| compound | system | method | remark | result |
|---|---|---|---|---|
| bare Mo(110) | reaction MoO2Cl2 → MoO2Cl* + Cl* at a full inhibitor layer of butanal (bound by butanal → C4H7O* + ½ H2; 5.9 per nm²), 1.54 nm² cell | optB88-vdW//r2SCAN+rVV10 | not checked against measurements; from a constrained structure, not a true saddle; the inhibitors move aside, over an unknown barrier | transition-state energy (relative to the separated reactants) 1.09 eV |
| pristine Ru(0001) | reaction Hf(MeCp)2Me(OMe) → C14H19HfO* + H* (by C-H scission; Hf(MeCp)2Me(OMe) = methoxo(methyl)bis(methylcyclopentadienyl)hafnium) at a full inhibitor layer of 3-hexyne (bound by hexyne → C6H9* + ½ H2; 3.2 per nm²), 1.57 nm² surface unit cell | r2SCAN+rVV10 | not checked against measurements | transition-state energy (relative to the separated reactants) 1.33 eV; activation barrier (from the adsorbed state) 2.06 eV; shift of the transition-state energy by the inhibitor (inhibited less uninhibited surface, each at its best site) 3.65 eV |
| hydrogenated amorphous silicon (a-Si:H) containing 10% hydrogen (H12Si108 supercell) | reaction Si-H + H2O → Si-OH + H2 of one molecule with one Si-H bond, at one 1.5 Å bond picked as typical, with the attacked Si bonded to 2 H and 2 Si, and the leaving H to 1 Si | r2SCAN+rVV10 | barely checked against measurements; a learned potential made the glass; some cells of the glass have a lower form; probably about 0.2 eV too low, to judge by coupled cluster on molecules | transition-state energy (relative to the free gas and the empty glass) 1.32 eV |
| amorphous TiO2 with 4.1×10¹⁴ OH/cm² | reaction TiCl4 → TiCl3* + Cl*, 1.46 nm² surface unit cell | r2SCAN+rVV10 | this method missed its lab check on barriers; one patch of a glass that a learned potential made | transition-state energy (relative to the separated reactants) -1.08 eV |